DFT results

hexagonal AsC2Hf4Te in P-6m2, no. 187 was studied in SevenNet-l3i5 (machine-learned potential), where its shear modulus (VRH average) equals 64.16 GPa, its E_VRH equals 170.6 GPa, its elastic modulus C11 equals 252.6 GPa, its elastic modulus C12 equals 118.1 GPa, its elastic modulus C13 equals 129.7 GPa and its elastic modulus C33 equals 239.0 GPa. Within LDA, the (110) surface of K2MnH6 in Fm-3m (8.6 Å film) is found to have an IP of 5.67 eV. The (110) surface of V4Mo5 in C2/m (14.9 Å film) was studied in HSE06, where its density of electronic states g(E) within roughly 0.2 eV on either side of the Fermi level equals 0.618 states/eV per atom. Within PBEsol+SOC, the point defect Fe_Ir (site 3 of 3) in orthorhombic Zr2Ir3Ni3 intermetallic in Pmmm, no. 47 (Fe doping level: 16.7%) is found to have a density of electronic states g(E) within roughly 0.4 eV on either side of the Fermi level of 0.821 states/eV per atom, a net spin magnetisation per cell of 3.595 μ_B, a maximum spin magnetic moment on a single atom of 2.346 μ_B and a maximum absolute site-resolved orbital moment m_orb of 0.110 μ_B. trigonal As2In6N3P in P31m, no. 157 was studied in PET-OMAD-S (machine-learned potential), where its heat of formation equals 0.10 eV/atom. Within vdW-DF-C09, orthorhombic CuOS2Sr2 in Immm, no. 71 is found to have a density of electronic states g(E) within roughly 0.4 eV on either side of the Fermi level of 0.247 states/eV per atom. Within r²SCAN+SOC, the point defect Ta_Sc (4-fold site) in orthorhombic scandium cobalt telluride Sc5Co2Te in Fmmm, no. 69 (1 of 20 replaced) is found to have a density of electronic states g(E) within roughly 0.4 eV on either side of the Fermi level of 0.821 states/eV per atom. Within PBEsol, monoclinic Pd7SnPb7 intermetallic in Pm, no. 6 is found to have a density of electronic states g(E) within roughly 0.4 eV on either side of the Fermi level of 0.477 states/eV per atom and an energy relative to the composition-weighted average of Pd7Sn8 and Pd7Pb8 in their P2/m forms of 8.475 meV per atom. MnPdNi4 in P-1 was studied in HSEsol, where its net magnetization equals 1.26 μB/atom. The point defect Vac_As (q = 0) in orthorhombic AsGa2In2Sb3 in Amm2, no. 38 (vs. pure elements, 32 atoms/cell) was studied in r2SCAN, where its formation energy equals 2.67 eV. Within PBEsol, Al-site Bi in A15 Mo$_3$Al in Pm$\bar{3}$n, No. 223 (1 out of 8) is found to have a density of electronic states g(E) within roughly 0.4 eV on either side of the Fermi level of 0.478 states/eV per atom. The (1 0 0) facet of orthorhombic Ge2Se2SnTe in Cmc2_1, no. 36 (film 8.7 angstroms in thickness) was studied in HSE06, where its IP equals 4.84 eV.